First-principles data

According to r2SCAN, alpha-CaSiN2 (at 300 K) has a frequency below which heat is carried (50%) of 65 cm-1 and a frequency below which heat is carried (90%) of 414 cm-1.